ZrV2O7 [Pa-3], Ga substituting for Zr, 1 in 4
functional: PBEsol+U
net spin moment of the cell: 0.997 μB
largest spin moment on one atom: 0.101 μB

GeSiN2O [Pmm2], sulfur dopant on a nitrogen site (next to 1 Ge and 2 Si), substituted fraction x = 1/16
functional: GGA-PBEsol
net spin moment of the cell: 1 μB
largest spin moment on one atom: 0.149 μB

chalcopyrite magnesium germanium phosphide, rhodium dopant on a germanium site, substituted fraction x = 1/8
functional: vdW-DF-C09
remark: doubtful: the moment doesn't fit the electron count, so bands are partly filled on this k-mesh
net spin moment of the cell: 0.850 μB
largest spin moment on one atom: 0.274 μB

ordered Ge0.75Si0.25C [P-6m2], neutral vacancy on the silicon sublattice, 32-atom simulation cell
functional: rVV10
remark: doubtful
net spin moment of the cell: 0.301 μB
largest spin moment on one atom: 0.034 μB